Co3W (Pmmm), ferromagnetic order
functional: DFT (PBE)
remark: doubtful: it includes the strain energy of another functional's geometry
formation energy per atom: 0.11 eV per atom

WSe3 (Pm-3m)
functional: rVV10
frequency of the lowest Γ-point optical mode (negative values denote imaginary frequencies): -78.45 1/cm